Simulation summary

[DFT (r2SCAN)] LaY3Ag4O4 (I4mm), +1% biaxial strain in the (100) plane: near-Fermi-level density of states (DOS, window half-width ≈ 0.4 eV) = 0.210 states/eV per atom, strain energy = 1.700 meV per atom, average in-plane normal stress (+ tensile, − compressive) = 1.541 GPa